DFT results

- hcp Y in P63/mmc, (10-10) surface, 15.6 Å film: r2SCAN density of states within about 0.2 eV of the Fermi energy 1.782 states/eV per atom
- HfSn3O8 in I-42m: PBE (remark: doubtful: the cell and its end members may not have kept one structure) formation energy referenced to the P42/nmc phases of HfO2 and SnO2 -10.64 meV per atom
- Y2CH2 in No. 164, (11-20) facet, film thickness 3.6 Å: PET-OMAD-S (machine-learned potential) surface energy per unit area 1.35 J/m^2
- rock-salt MgS in No. 225, (001) facet, film thickness 10.4 Å: PBEsol average distance from each atom to its closest neighbor 2.547 angstrom, film thickness (nucleus to nucleus) 7.934 angstrom, shortest interatomic contact 2.499 angstrom
- ScYSi2O7 in No. 5, Ga at the Si position, 1-in-6 replacement: r2SCAN+rVV10 net spin magnetic moment per cell 1 Bohr magnetons, largest atomic spin magnetic moment 0.608 Bohr magnetons
- β-Ge3N4 in No. 176, (0001) facet, film thickness 7.7 Å: PBE electron affinity χ 5.06 eV
- Zn3STe2 in No. 156, Sb at the S position (site 2 of 2), 16.7% Sb doping: PBEsol calculated max. energy gap near E_F 0.536 eV, calculated energy separation between the highest filled and lowest empty states 0.000 eV
- WVS4 in No. 187, neutral missing W atom, 24-atom simulation cell: PBE+D3(BJ) density of states within about 0.4 eV of the Fermi energy 0.591 states/eV per atom, spin polarisation near the Fermi level -6.23 %, net spin magnetic moment per cell 2.885 Bohr magnetons, largest atomic spin magnetic moment 0.661 Bohr magnetons